Calculated properties

Hf0.5Zr0.5O2 in the tetragonal P42/nmc phase with 3.12% indium and 3.12% tantalum substitution on the cation sublattice (zero pressure, one Hf15Zr15InTaO64 SQS) was studied in r2SCAN+rVV10, where its volume per cation site equals 33.34 Å³.
the gas-phase dissociative ionization e⁻ + TeBr2 → TeBr + Br⁺ + 2 e⁻ was studied in r2SCAN-D4//ωB97X-D3(BJ) (remark: not checked against measurements), where its thermochemical threshold energy at 0 K equals 13.91 eV.
Within HSE06, the Au_Si–C_Si complex in c-silicon (charge 0, spin 1/2, about Cs symmetry, nucleus: Si with 4 Si at 2.35 to 2.38 Å, 7.63 Å from the atom with the most spin, mean of 2 alike) (remark: the isotropic part lacks core polarization) is found to have a principal ²⁹Si hyperfine value (smallest in size) of -9.22 MHz, a principal ²⁹Si hyperfine value (middle in size) of -9.64 MHz and a principal ²⁹Si hyperfine value (largest in size) of -15.7 MHz.
Within ωB97M-V//r2SCAN+rVV10, the reaction O-H* + HfCl4 → O-HfCl3* + HCl at a full inhibitor layer of butylphosphonic acid (bound by BuPO3H2 + OH* → PC4H10O3* + H2O; 4.7 per nm²), less one molecule per cell, on a-Ta2O5 with a surface OH coverage of 4.7 per nm² (1.27 nm² supercell) (remark: not checked against measurements; one patch of a glass that a learned potential made; the reference layer relaxed to a lower form; the slab has a lower form) is found to have a reaction energy (from the separated reactants to the separated products) of 0.35 eV.
Within PBEsol ΔSCF on HSE06 geometries, a Si atom (bonded to 4 C at 1.80 to 1.91 Å; 1.8 Å from the defect's centre; 1.4 Å into the 4H-SiC from the interface at the C face (000-1) of 4H-SiC) at a C dangling bond (backed by three Si) (charge -1; 0.8 Å into the 4H-SiC from the interface at the C face (000-1) of 4H-SiC) in a stack of SiO2 on the polar faces of 4H-SiC (model 2) (remark: atoms' shifts narrowly missed their lab check; one small model of the interface; the frozen core made Si's shifts 12% too large in test molecules) is found to have a core-level Si 2p binding-energy shift (relative to the mean line inside the 4H-SiC without the defect) of -0.72 eV, an initial-state part of the Si 2p shift (relative to the mean line inside the 4H-SiC without the defect) of -0.81 eV and a final-state (screening) part of the Si 2p shift (relative to the mean line inside the 4H-SiC without the defect) of 0.09 eV.
the reaction [ZrCl5(H2O)]⁻ + Cl⁻ ⇌ [ZrCl6]²⁻ + H2O in aqueous solution was studied in ωB97M-V/SMD//B3LYP-D4 with no outer waters (remark: this method missed its lab check; the method's mean absolute error on like measurements is 8.1 log units), where its log10 of the binding constant at 25 °C equals 4.5 and its standard Gibbs energy of reaction at 25 °C equals -25.8 kJ/mol.
Within ωB97M-V//ωB97X-D3(BJ), the gas-phase dissociation CH2FBr → CH2F + Br (remark: not checked against measurements) is found to have a bond dissociation energy at 0 K of 2.88 eV.
Within ωB97M-V//ωB97X-D3(BJ), gaseous Mo(EtCp)(CO)2(NO) (name: dicarbonyl(ethylcyclopentadienyl)(nitrosyl)molybdenum) is found to have a N 2p share of the extra electron's orbital in the relaxed anion of 38 %, a O 2p share of the extra electron's orbital in the relaxed anion of 29 %, a Mo 4d share of the extra electron's orbital in the relaxed anion of 15 %, a C 2p share of the extra electron's orbital in the relaxed anion of 14 % and a root-mean-square radius of the extra electron's orbital in the relaxed anion of 2.0 Å.
Within B2GP-PLYP-D3(BJ)//ωB97X-D3(BJ), the gas-phase ion-pair formation e⁻ + SnH2Br → SnH2⁺ (as loosely held pieces) + Br⁻ + e⁻ (remark: not checked against measurements) is found to have a thermochemical threshold energy at 0 K of 6.70 eV.
Within rev-vdW-DF2 with HSE06 band edges, the point defect As_B in boron nitride [No. 216] (chemical potentials referenced to the elemental phases) (remark: an unsure finite-size correction; not checked against measurements) is found to have a formation energy with Fermi level in mid gap of 10.20 eV and a most stable charge with Fermi level in mid gap of 2 e.
Within CCSD(T)//ωB97X-D3(BJ), the electron-induced loss of a singly charged chlorine cation from gas-phase WSCl2 leaving neutral WSCl and 2 free electrons (remark: not checked against measurements; a ground state's spin is unsure) is found to have a thermochemical threshold energy at 0 K of 17.37 eV.
Within HISS, vacant O site in amorphous In–Zn oxide (In:Zn = 5:1) (structure 7, 174 atoms per cell) (remark: a learned potential made the glass; not checked against measurements; corrected for the glass's own relaxation) is found to have a transition level below conduction band (+2/0, between each charge's most stable site) of -0.48 eV.